First-principles data

At the r²SCAN+U level, LaCrO4 (P21/c) shows an other spins edge below the valence band top of 2.10 eV and an other spins edge above the conduction band bottom of 0.90 eV. According to r²SCAN+rVV10, IrCuRbCl<sub>6</sub> (C2) has an other spins edge below the valence band top of 0.11 eV and an other spins edge above the conduction band bottom of 2.05 eV. According to r²SCAN+rVV10, NpGe<sub>2</sub>F<sub>8</sub> (C2/m) has an other spins edge below the valence band top of 0.18 eV and an other spins edge above the conduction band bottom of 0.71 eV. According to r²SCAN+U, Pb<sub>2</sub>Cu<sub>7</sub>As<sub>6</sub>O<sub>24</sub> (P-1) has an other spins edge below the valence band top of 0.04 eV and an other spins edge above the conduction band bottom of 0.07 eV.